DFT results

Compound; Symmetry; Method; Result
C₆H₅O₇PSSn₂; P1̄; r2SCAN+rVV10; "elastic constant C44 19.9 GPa; elastic constant C55 16.2 GPa; elastic constant C66 7.4 GPa; elastic constant C14 -5.8 GPa; elastic constant C15 -9.9 GPa; elastic constant C16 -3.0 GPa"
LaAuSi; P6₃/mmc; r2SCAN meta-GGA; "elastic constant C11 181 GPa; elastic constant C12 68.3 GPa; elastic constant C13 65.3 GPa; elastic constant C33 114 GPa; elastic constant C44 43.5 GPa"